Simulation summary

| Crystal | Space group | expt. | Method | Result |
|---|---|---|---|---|
| NaSnN | #186 | - | r2SCAN+rVV10 | mass density 4.96 g/cm3; atomization energy per atom 3.34 eV atom⁻¹ |
| SmZnSn2 | #129 | - | r2SCAN meta-GGA | mass density 7.83 g/cm3; energy above the convex hull of competing phases 25 meV/atom; DOS(EF) 0.40 per eV per atom |
| Li3PO4 | #186 | Li3PO4 (lithiophosphate, Pmn21): density 2.479 g/cm³ (X-ray density from cell) | r2SCAN meta-GGA | mass density 2.51 g/cm3; atomization energy per atom 5.01 eV atom⁻¹ |
| LiBiBr6 | #148 | - | r2SCAN+rVV10 | mass density 4.98 g/cm3; energy above the convex hull of competing phases 186 meV/atom; atomization energy per atom 2.29 eV atom⁻¹ |
| KSiBO4 | #8 | - | r2SCAN meta-GGA | mass density 2.86 g/cm3; energy above the convex hull of competing phases 8 meV/atom; atomization energy per atom 6.03 eV atom⁻¹ |
| Cs3Co2(ClO4)Cl6 | #35 | - | r2SCAN+U+rVV10 | mass density 3.50 g/cm3 |
| Ba11Gd4O17 | P-1 | - | r2SCAN meta-GGA | mass density 6.21 g/cm3; energy above the convex hull of competing phases 87 meV/atom; atomization energy per atom 5.70 eV atom⁻¹ |
| AlB2-type VB2 | P6/mmm | density 5.1 g/cm³ (AlB2 type, X-ray density), cohesive energy 438.2 kcal/mol (derived from formation enthalpy at 298 K) | r2SCAN meta-GGA | mass density 5.18 g/cm3; atomization energy per atom 6.46 eV atom⁻¹; DOS(EF) 0.394 per eV per atom |
| LiBaAs | #194 | - | r2SCAN+rVV10 | mass density 4.50 g/cm3; energy above the convex hull of competing phases -50 meV/atom; atomization energy per atom 3.49 eV atom⁻¹ |
| TiReB | Cmcm | - | r2SCAN meta-GGA | mass density 11.58 g/cm3; energy above the convex hull of competing phases 5 meV/atom; atomization energy per atom 6.90 eV atom⁻¹; DOS(EF) 0.28 per eV per atom |
| Ge2RuI6 | #12 | - | r2SCAN+rVV10 | mass density 5.54 g/cm3; energy above the convex hull of competing phases 45 meV/atom; atomization energy per atom 2.85 eV atom⁻¹ |
| Mg2In5Ga | #123 | - | DFT (PBE) | mass density 5.86 g/cm3; energy above the convex hull of competing phases 29 meV/atom; atomization energy per atom 2.18 eV atom⁻¹; DOS(EF) 0.44 per eV per atom |